First-principles data

formula	symmetry	system	method	computed electronic band gap [eV]
Zr3TiN4	Pmmm	-1.6% biaxial strain in the (010) plane	PBE	0.00